[HSE06@PBE] InAl₂P₃ (space group P3m1), at 8 GPa: computed band-gap energy = 1.73 eV
[PET-OMAD-S (machine-learned potential)] Sc2Ga2AlN5 (space group I-4m2): volume = 12.3 A^3/atom
[DFT (PBE)] ordered Ge₀.₂₅Si₀.₇₅ (space group P4̄m2): volume = 21.2 A^3/atom
[rSCAN] Au₃CuSn₄ (space group P3̄m1) (remark: doubtful: it includes the strain energy of another functional's geometry): formation energy from the elements = -0.10 eV atom⁻¹
[DFT (PBE)] Ga₆AsN₅ (space group P31m), +0.8% biaxial strain in the (0001) plane: electron effective mass = 0.10 m_e
[DFT (PBE)] KNbO₃ (space group Amm2), +2% uniaxial strain along [100], other dimensions held: E_strained − E_unstrained = 4.853 meV atom⁻¹, σ (uniaxial, tension positive) = 6.003 GPa
[DFT (PBE)] AuZn (space group Pm3̄m), on the lattice of MnZn: density of states within about 0.4 eV of the Fermi energy = 0.218 states/eV per atom
[B3LYP] cubic PbTiO3 (space group Pm-3m), started as Pmmm: computed lowest direct band-gap energy E_dir = 3.083 eV
[DFT (PBE)] Ba₂Mn₂Sb₃Bi (space group I4mm), -3% biaxial strain in the (001) plane: largest on-site spin moment = 3.747 μB, E_strained − E_unstrained = 14.03 meV atom⁻¹, average of the two in-plane principal stresses (tension taken as positive) = -2.447 GPa
[DFT (PBE)] YAlN₂ (space group P3m1), -0.8% biaxial strain in the (0001) plane: electron effective mass = 0.33 m_e
[r2SCAN meta-GGA] AgNiMo2O8 (space group C2/c): net spin moment = 0.00 μ_B/atom
[EAM (force field)] Ta₂W₃ (space group C2/m): bulk modulus K = 258 GPa
[AM05] ε-Fe, +1.5% uniaxial strain along [11-20] (remark: doubtful): density of states within about 0.2 eV of the Fermi energy = 1.256 states/eV per atom, mean Fermi speed = 3.583 10⁵ m/s
[MS2] CrSBr, free-standing 2D crystal, +2.4% uniaxial strain in its plane, at right angles to a shortest lattice vector: net spin moment = 1.00 μ_B/atom
[DFT (PBEsol)] HfNbTi₂O₈ (space group Cmm2), at 10 GPa: largest on-site spin moment = 0.195 μB
[SevenNet-0+D3(BJ) (machine-learned potential)] ordered CuIn₀.₅Al₀.₅O₂ (space group P3̄m1), +1.6% biaxial strain in the (0001) plane, other dimensions held: E_strained − E_unstrained = 4.685 meV atom⁻¹, average of the two in-plane principal stresses (tension taken as positive) = 3.853 GPa
[DFT (PBE)] Al₂CS (space group R3m): volume = 15.8 A^3/atom
[PET-OMat-S (machine-learned potential)] GeSi₅C₆ (space group P31m), +0.5% biaxial strain in the (10-10) plane: volume = 10.9 A^3/atom
[DFT (PBEsol)] G-phase Zr₆Co₇Al₁₆, -1% uniaxial strain along [001]: calculated density = 5.442 g/cm^3, mean distance to the closest neighbouring atom = 2.509 Å, d_min(Zr–first shell) = 2.802 Å, maximum distance from Zr to its first-shell neighbors = 3.356 Å, mean strain normal to the load axis = 0.436 %
[r2SCAN+rVV10] MnPtAgAl (space group F4̄3m): density of states within about 0.2 eV of the Fermi energy = 0.354 states/eV per atom, mean Fermi speed = 8.574 10⁵ m/s, DOS spin polarization near E_F = -17.33 %, largest on-site spin moment = 4.001 μB
[SevenNet-0 (machine-learned potential)] BaZrS₂F₂ (space group P4mm): volume = 18.2 A^3/atom
[SevenNet-l3i5 (machine-learned potential)] LiCuGa2Se4 (space group I-4) (remark: without LO-TO splitting): ω_max(Γ) = 333 cm-1
[DFT (PBE)] Ba₂SrZr₃O₉ (space group P3̄m1): volume = 15.0 A^3/atom
[PBE+D3(BJ)] MoReS₄ (space group P6̄m2), at 2 GPa: lattice parameter a = 3.115 Å, lattice parameter c = 11.73 Å, calculated density = 6.911 g/cm^3, mean distance to the closest neighbouring atom = 2.393 Å, d_min(Mo–first shell) = 2.391 Å, maximum distance from Mo to its first-shell neighbors = 2.391 Å